Task: estimate the r2SCAN meta-GGA result for TbNaS₂ (R3̄m).
Answer: shallow-donor binding energy in the hydrogenic effective-mass approximation 73.61 meV, donor Bohr radius 7.8 Å and total (electronic + ionic) dielectric constant ε0 for screening of a point charge 12.6

Task: estimate the r2SCAN meta-GGA result for GaSc₇N₇ (P4/mmm).
Answer: weighted surface energy of the Wulff shape 0.70 J m-2, fraction of the Wulff shape covered by the predominant {hkl} family 63 %, equilibrium crystal shape (ECS) flatness 3.61, particle elongation (Gibbs–Wulff construction) 1, equilibrium morphology sphericity 0.68 and formation energy of a 5-nanometer particle -1.850 eV per atom

Task: estimate the r2SCAN meta-GGA result for Al₂₀Ga₃Nb₅Ti₂ (Cmmm).
Answer: rigidity modulus 93 GPa and E-modulus 225 GPa

Q: What does r2SCAN meta-GGA give for Ba3Ho2O5Cl2 (I4/mmm)?
A: The rigidity modulus is 36 GPa and the E-modulus is 93 GPa.